Calculated properties

Compound, Space group, Method, Modulus of rigidity (G) [GPa], Young's modulus [GPa]
GaZn2Rh, Cmme, r²SCAN+rVV10, 59, 157
Tl3Hf6C4, P-6m2, r²SCAN, 89, 220
LaPtSb, F-43m, r²SCAN, 28, 75
BeAl2C2, R3m, r²SCAN, 130, 313